Calculated properties

Compound & Case & Functional & Remark & Result \\
\hline
amorphous SiO$_2$ carrying 2.1 O-bound trimethylsilyl groups and 2.1 OH on each square nanometer & etch step (*O)3Si(OH) + HF(g) + HF(g) → (*O)2SiF(OH) + *OH + HF(g) (HF breaking the Si-O back bond, with a second HF as the proton's relay), reaction site: Si, initial bonds to O: 1.60, 1.61, 1.62 and 1.65 Å, bond broken: 1.60 Å, cell area: 1.45 nm² & transition-state theory on HSE06-D3(BJ)//r²SCAN+rVV10 & r2SCAN+rVV10 missed its lab check on barriers; a higher saddle may lie on the way; one patch of a glass that a learned potential made; one site of one small amorphous model; the products lie above the transition state & log base 10 of the per-second reaction rate constant of the adsorbed species at 25 °C -14.1; log base 10 of the per-second reaction rate constant of the adsorbed species at 250 °C -3.4; log base 10 of the per-second reaction rate constant of the adsorbed species at 600 °C 2.2 \\
β-Si3N4(0001) with 6.0 OH and 6.0 NH per nm² & etch step (*N)SiF3 + HF(g) + NH3(g) → *NH + NH3(g) + SiF4(g) (HF breaking the last Si-N back bond, with NH3 as the proton's relay; once the site has reacted with 2 HF), 1.50 nm² cell & transition-state theory on HSE06-D3(BJ)//r²SCAN+rVV10 with a ωB97M-V cluster correction & r2SCAN+rVV10 missed its lab check on barriers; a higher saddle may lie on the way; a proton is already shared or passed in the adsorbed state; the adsorbed state has already changed a bond; the surface is metastable, as it has a lower form & log base 10 of the per-second reaction rate constant of the adsorbed species at 250 °C 0.8 \\
Ge(111) with a monolayer of H (one on each outermost Ge atom) & etch step (*Ge)GeH2(OH) + HF(g) + H2O(g) → *GeH + GeH2F(OH)(g) + H2O(g) (HF breaking the last Ge-Ge back bond, with H2O as the proton's relay), 1.25 nm² slab model & transition-state theory on HSE06-D3(BJ)//r²SCAN+rVV10 with a ωB97M-V cluster correction & r2SCAN+rVV10 missed its lab check on barriers; this method's largest rise lies between other states & log base 10 of the per-second reaction rate constant of the adsorbed species at 25 °C -15.0; log base 10 of the per-second reaction rate constant of the adsorbed species at 250 °C -3.5; log base 10 of the per-second reaction rate constant of the adsorbed species at 600 °C 2.5 \\
Si(100)-(2×1) with a monolayer of hydrogen (one H on every dimerized Si) & reaction Si-H* + Al2Me6 → Si-Al2Me5* + CH4 (ligand exchange on a hydrogen-ended surface), lateral cell size 1.18 nm² & transition-state theory on r²SCAN+rVV10 & not checked against measurements & base-10 log of the elementary-step rate constant, in s⁻¹, from the adsorbed initial state at 100 °C -8.7; base-10 log of the elementary-step rate constant, in s⁻¹, from the adsorbed initial state at 200 °C -4.2; base-10 log of the elementary-step rate constant, in s⁻¹, from the adsorbed initial state at 300 °C -1.2; base-10 log of the elementary-step rate constant, in s⁻¹, from the adsorbed initial state at 400 °C 0.8 \\